Compound, Symmetry, Case, Method, Remark, Result
"indium-doped HfO2 in the polar Pca2_1 phase, In on 6.25% of cation sites with compensating V_O on 1.56% of O sites", -, "unstressed, disorder represented by a single Hf30In2O63 quasirandom cell", DFT-r2SCAN, -, mean static permittivity (at fixed strain) 21.3; static permittivity along the long axis a (at fixed strain) 18.8; static permittivity along b (at fixed strain) 22.8; static permittivity along the polar axis c (at fixed strain) 22.2
amorphous SiO2 of low density, -, "one CH4 molecule, at one cell's lowest site, centred 3.25 Å from the nearest atom of the undisturbed glass, closest contact H to O 2.67 Å", r²SCAN+rVV10, not checked against measurements; the glass is a bond-switching model, "solution energy (from the free gas, negative if bound) -0.27 eV; zero-point correction to the solution energy 0.04 eV"
diamond-cubic Ge, Fd-3m, "Rh on Ge's site, at the measured lattice, charge -1", DFT-r2SCAN, -, Bader charge of Ge (mean over 2 atoms 4.2 Å from the defect's centre) -0.01 e
CH3CHC/RuAl(100) (Al-terminated), -, -, rev-vdW-DF2, -, net Bader charge on the adsorbate -1.47 e; work function change on adsorption (one adsorbate per 1.07 nm²) 0.01 eV; highest harmonic wavenumber of the adsorbate 3007 cm-1
the gas-phase reaction AlH(NMe2)2 → AlH(NMe2) + NMe2, -, -, CCSD(T)//PBE0-D3(BJ), not checked against measurements, bond dissociation enthalpy at 298 K 386.0 kJ/mol
CaAuIn2, Cmcm, "r²SCAN meta-GGA geometry, axes labelled b, c, a from longest to shortest", DFT-PBEsol, -, ballistic conductance per area (across the (001) plane) 0.382 ×10¹⁵ S/m²; ballistic conductance per area (across the (100) plane) 0.407 ×10¹⁵ S/m²; ballistic conductance per area (across the (010) plane) 0.326 ×10¹⁵ S/m²; ballistic conductance per area (across the (110) plane) 0.399 ×10¹⁵ S/m²; ballistic conductance per area (across the (101) plane) 0.414 ×10¹⁵ S/m²; ballistic conductance per area (across the (011) plane) 0.381 ×10¹⁵ S/m²
amorphous In-Ga-Zn oxide (In:Ga:Zn = 1:3:2), -, "Zn atom (bonded to 5 O; 3.95 Å from the defect) at an O vacancy (charge +2; the missing O was bonded to 1 In and 2 Ga; nearest metals Ga at 2.2 Å, In at 2.6 Å, Ga at 3.0 Å, Zn at 3.4 Å and In at 3.5 Å)", LAK on r²SCAN geometries, such values missed their lab check; a learned potential made the glass; includes a lasting rearrangement of the glass, quadrupole coupling C_Q of ⁶⁷Zn -26.0 MHz
first transition state in the aqueous cleavage of the Ge-Ge bond of Ge(GeH3)(OH)2-GeH3 (a cluster model of germanium) by F⁻ with NH4⁺, -, "3 further explicit waters, etchant at 1 mol/L, its parts already together, associative path; at this point: Ge-F forms", B3LYP-D4/C-PCM, -, Ge-Ge distance (bond to the leaving group) 2.443 Å; magnitude of the imaginary frequency 58 cm-1; Ge-F distance (forming bond) 2.574 Å; angle between the forming bond and the bond to the leaving group 84 degrees
self-supporting (100)-cut sheet of tetragonal anatase (I41/amd) TiO2 made up of 8 layers of cations, -, "2×1 in-plane cell, uptake of 7 H2O per face per 72 Å²", one-shot HSE06 on r²SCAN+rVV10 orbitals and geometries, not checked against measurements; these methods wrongly put other TiO2 phases below rutile, energy relative to the bulk rutile (P42/mnm) phase and free H2O at 0 K -214.7 meV per cation; energy of the crystal that it was cut from relative to the bulk rutile (P42/mnm) phase -90.5 meV per cation
S⁻ formation via the gas-phase ion-pair process AgS + e → S⁻ + Ag⁺ + e, -, -, CCSD(T)//ωB97X-D3(BJ), not checked against measurements, thermochemical threshold energy at 0 K 7.75 eV
the reaction Ir(acac)* + H* → Ir* + Hacac* on Ir(111), -, "Hacac: acetylacetone (enol), acac: acetylacetonate", harmonic transition-state theory on RPBE//rev-vdW-DF2, "only an estimate, as no saddle converged", "log10 of the forward rate constant in s⁻¹ (200 °C, per site at unit coverages) -1.7; log10 of the forward rate constant in s⁻¹ (300 °C, per site at unit coverages) 1.0; log10 of the forward rate constant in s⁻¹ (400 °C, per site at unit coverages) 3.0; log10 of the backward rate constant in s⁻¹ (300 °C, per site at unit coverages) 10.0"
diamond cubic Si, Fd-3m, "H at an interstitial site (H_i), 1E20 defects/cc, defect charge -1, free-carrier scattering off", HSE06 (partly with r²SCAN force constants) + T-matrix and Boltzmann transport, "the same calculation in r2SCAN missed its lab check on dopants that give free carriers; from a small supercell, whose images affect the defect strongly", lattice thermal conductivity at 200 K 215 W/(m K); lattice thermal conductivity at 400 K 95.0 W/(m K); lattice thermal conductivity at 600 K 61.8 W/(m K)
gaseous BH2(NEtMe)⁺, -, "doublet, cation of: (ethylmethylamino)borane", ωB97X-D3(BJ), -, zero-point energy 3.568 eV
I atom elimination from CF3CH2I upon gas-phase electron capture to leave the CF3CH2⁻ anion, -, "parent molecule: 1,1,1-trifluoro-2-iodoethane", PBE0-D3(BJ)//ωB97X-D3(BJ), not checked against measurements, thermochemical threshold energy at 0 K 0.97 eV
IrSi, Pnma, Si_Ir-V_Ir pair, DFT-r2SCAN, "this method missed its lab check on diffusion in compounds; the perfect crystal would probably distort at 0 K; a lower path may exist; the crystal distorts easily, so it may depend on the cell", migration barrier (along a) 3.33 eV; migration barrier (along b) 2.38 eV; migration barrier counted from the lowest metastable state on its path (along b) 1.91 eV; migration barrier (along c) 3.13 eV
tetragonal PbTiO3, -, Sb dopant on a Ti site (Sb_Ti), DFT-r2SCAN, -, Bader charge of the Sb atom (defect charge +1) 3.08 e; Bader charge of the Sb atom (defect charge -1) 2.07 e
the reaction Mo(NH)(OH)Cl2* → Mo(NH)(OH)Cl* + Cl* on Mo/N-terminated β-Mo2N(001), -, -, r²SCAN+rVV10//rev-vdW-DF2, this method puts whole depositions too far uphill; the program warned about an electronic state, reaction energy (each species adsorbed separately) 0.17 eV
"one Ni atom on substrate-free monolayer 1H-WS2 with a W-centred vacancy complex that includes all six S neighbours, three from each face", -, -, r²SCAN+rVV10, "not checked against measurements; the empty opening is metastable; the atom falls into the opening, which then holds it; leaving the opening costs more", barrier to pass through the sheet from where it lands 0.00 eV
free-standing (100) slab of antipolar orthorhombic (Pbca) ZrO2 with 6 cation layers, -, "atomic oxygen chemisorbed as peroxide, 2 per side in each 27 Å² surface cell, axes of the 10.1 × 5.3 × 5.1 Å cell", r²SCAN on r²SCAN+rVV10 geometries, not checked against measurements, "surface energy (mean of both faces, relative to the crystal and free O2 at 0 K) 2.1 J/m²; energy relative to the bulk monoclinic (P21/c) phase and free O2 at 0 K 622.8 meV per cation; energy of the crystal that it was cut from relative to the bulk monoclinic (P21/c) phase 39.8 meV per cation; energy change from the bare film (per O added as a peroxide, taking up O2, negative if favorable) 0.181 eV; magnitude of the difference between its faces' vacuum levels 0.00 eV"
4H-SiC, -, "P–P complex (P_Si–P_C), 4H polytype, charge 0, on the C site with 4 Si at 1.88 to 1.90 Å and the Si site with 4 C at 1.88 to 1.89 Å, atom: P with 3 Si at 2.14 to 2.15 Å and 1 P at 2.40 Å, part of the defect", r²SCAN ΔSCF, "such values missed their lab check, which had only other elements", core-level P 2p binding-energy shift (relative to P on Si's site at charge +1) -4.10 eV; initial-state part of the P 2p shift (relative to P on Si's site at charge +1) -3.86 eV; final-state (screening) part of the P 2p shift (relative to P on Si's site at charge +1) -0.24 eV
reaction MoO2Br2* + SiI3* → MoO2Br* + SiBrI3* on the Si-terminated Mo3Si(110) surface, -, -, RPBE//rev-vdW-DF2, "a much lower path may exist; only an estimate, as no saddle converged", activation barrier from the separately adsorbed reactants 0.84 eV
bare (110) face of tungsten, -, "inhibitor layer of C6H6 (bound by C6H6 → C6H5* + ½ H2), simulation cell cross-section 1.48 nm²", r²SCAN+rVV10, this method missed its lab check on layers' densities and losses, saturation coverage (until sites run out or further molecules gain over 2.0 eV less than the first) 2.7 molecules per nm²
Al(CH3CH(CH2)CH3)3Cl adsorbed on Al/Sc-terminated Al3Sc(111), -, -, rev-vdW-DF2, this method missed its lab check, "formation energy (against Al(s), CH4(g), HCl(g) and H2(g)) 4.91 eV"
PuNi3-type YIr3, -, at the r2SCAN equilibrium geometry, DFT-HSE06, -, mean Fermi velocity 3.70 ×10⁵ m/s